Computed values

1. Be2AlNbO6 in #148: DFT (r2SCAN) formation energy -2.91 eV per atom
2. TbReCo in Cmcm: DFT (r2SCAN) volume 17.2 Å³ per atom
3. Sc6O5 in #12: PBEsol with the coupling to phonons Sommerfeld coefficient γ 16.32 mJ/(mol K²)
4. CaGa2O4 (calcium gallate) in #10: DFT (r2SCAN) formation energy -2.36 eV per atom
5. Cs2CdBeAu2Te4 in C222: r²SCANh theoretical band gap 2.60 eV
6. Cu2ScO4 in #15: r²SCAN+U volume 9.9 Å³ per atom
7. K2Ge2O3 in #199: DFT (r2SCAN) formation energy -1.60 eV per atom
8. YAsSe in #62: DFT (r2SCAN) density 5.99 g/cm³, cohesive energy 4.84 eV/atom, states at Fermi level 0.005 per eV per atom